Crystal	System	Theory	Remark	Result
Mg-doped polar orthorhombic ZrO2 (Pca2₁) with Mg on 3.12% of cation sites and charge-compensating vacancies on 1.56% of O sites	(111) film, equibiaxial strain -1%, one SQS realization, cell contents Zr31MgO63	r²SCAN+rVV10	-	Z*(Mg), mean 2.27 e; Z*(Zr), mean 5.34 e; Z*(O), mean -2.66 e
polar orthorhombic (Pca21) Hf0.5Zr0.5O2 with Al on 6.25% of the cation sites and Ta on 6.25% of the cation sites	(001) film at -2% biaxial strain, one quasi-random Hf14Zr14Al2Ta2O64 cell	DFT-LDA	not checked against measurements	a lattice parameter 5.089 Å; b-axis length 4.859 Å; cell parameter c 5.061 Å
GaN	nitrogen self-interstitial, charge 0, spin 1/2, about Cs symmetry, nucleus: Ga with 4 N at 1.89 to 1.94 Å, 2.63 Å from the atom with the most spin, mean of 2 alike	HSE06 hybrid DFT	the isotropic part lacks core polarization	Fermi contact term for ⁶⁹Ga 200 MHz; ⁶⁹Ga anisotropic hyperfine parameter b (A∥ = a + 2b) 21.9 MHz
OH-terminated MgO(111) with a bridging OH density of 13.1 nm⁻²	C atom (bonded to 3 H and Al; one of 2 alike) of intact adsorbed AlMe2Cl, surface concentration Γ = 1.09 nm⁻²	r²SCAN ΔSCF on r²SCAN+rVV10 geometries	its lab check passed, but had no case like this	carbon 1s ionisation energy referred to the adsorbate-free surface's vacuum level after calibration against a single measured line 286.54 eV
[AsO2(HO2)2(OH)]²⁻ dissolved in water	trigonal bipyramidal, singlet, ligand bound by 2 O, protonated at O ×2; ligand, in any protonation state: peroxide	B3LYP-D4/C-PCM with no outer waters	-	r(O–H) for the most positive H 0.972 Å; ZPE correction 140.2 kJ/mol; co-ordination number of the arsenic centre 5
gaseous Hthd	name: 2,2,6,6-tetramethyl-3,5-heptanedione (enol)	binary-encounter-Bethe (BEB) theory on Hartree-Fock orbitals with an ωB97M-V threshold	not checked against measurements	⟨σ_ion v⟩ for Maxwellian electrons at kT_e = 2 eV 4.4e-16 m³/s; ⟨σ_ion v⟩ for Maxwellian electrons at kT_e = 3 eV 3.8e-15 m³/s; ⟨σ_ion v⟩ for Maxwellian electrons at kT_e = 5 eV 2.8e-14 m³/s; ⟨σ_ion v⟩ for Maxwellian electrons at kT_e = 10 eV 1.7e-13 m³/s
amorphous 10:1:1 indium-gallium-zinc oxide	In atom (neighbours O at 2.09, 2.10, 2.13, 2.26 and 2.27 Å; nearest metal In at 3.23 Å; 2.27 Å from the defect) at an O vacancy (charge +1; the missing O was bonded to 3 In; nearest metals In at 2.0 Å, In at 2.2 Å, In at 2.3 Å, In at 3.1 Å and In at 3.6 Å)	HSE06 on r²SCAN geometries	a learned potential made the glass; it may ionize in a larger cell; this form is never the stable one in HSE06	s-like net spin within the atom's PAW radius 0.012 electrons; p-projected spin density integrated over the atomic PAW sphere 0.010 electrons; spin-up minus spin-down d occupation in the atom's PAW sphere 0.004 electrons
monoclinic Hf0.5Zr0.5O2, space group P21/c, doped with scandium (12.5% of cation sites) and containing 3.12% compensating oxygen vacancies	on a (001) polar-phase template at 0% epitaxial strain, in its own energetically favored orientation, one Hf14Zr14Sc4O62 quasirandom configuration	r²SCAN+rVV10	not checked against measurements	minimum pseudocubic lattice parameter 5.044 Å; intermediate pseudo-cubic cell parameter 5.216 Å; largest of the three pseudocubic cell lengths 5.280 Å
clean TiN(100) slab	C atom (bonded to O and Ru) of intact adsorbed tricarbonyl(2,3-dimethylbutadiene)ruthenium, surface concentration Γ = 0.86 nm⁻²	r²SCAN ΔSCF on r²SCAN+rVV10 geometries	not checked against measurements	C 1s core-level shift (work function of the adsorbate-free surface added) with respect to C bound to O and Ru in gaseous Ru(dmbd)(CO)3 -3.84 eV; initial-state part of the C 1s shift (relative to C bonded to O and Ru in gaseous Ru(dmbd)(CO)3, after adding the adsorbate-free surface's work function) -0.69 eV; final-state (screening) part of the C 1s shift (relative to C bonded to O and Ru in gaseous Ru(dmbd)(CO)3, after adding the adsorbate-free surface's work function) -3.15 eV
first transition state in the aqueous cleavage of the Hf-O bond of HfF3-OSi(OH)3 (a cluster model of a silicate of Hf) by H2O2 (keeping its O-O bond)	3 further explicit waters, etchant at 1 mol/L, a path on which the metal first binds the new group; at this point: Hf-O forms	B3LYP-D4/C-PCM	-	Hf(central)–O(leaving) bond length 2.054 Å; unsigned wavenumber of the imaginary mode 104 1/cm; bond-forming Hf–O distance 2.857 Å; angle between the incoming and leaving groups at the reaction center 64 deg
a-InGaZnO4 (low density, 5.53 g/cc)	In atom (neighbours O at 2.06, 2.07, 2.12, 2.22, 2.37 and 2.42 Å; nearest metal Zn at 2.96 Å; 4.57 Å from the defect) at an O vacancy (charge +1; the missing O was bonded to 3 In and 1 Ga; nearest metals In at 1.7 Å, Ga at 2.0 Å, In at 2.5 Å, In at 2.5 Å and Zn at 3.3 Å)	r2SCAN meta-GGA	a learned potential made the glass; this form is never the stable one in HSE06	s-like net spin within the atom's PAW radius 0.002 electrons; p-projected spin density integrated over the atomic PAW sphere 0.001 electrons; spin-up minus spin-down d occupation in the atom's PAW sphere 0.001 electrons
gas-phase dissociation AgCl(PMe3)⁺ → Ag(PMe3)⁺ + Cl	-	ωB97M-V//ωB97X-D3(BJ)	not checked against measurements	energy change on dissociation at 0 K 0.95 eV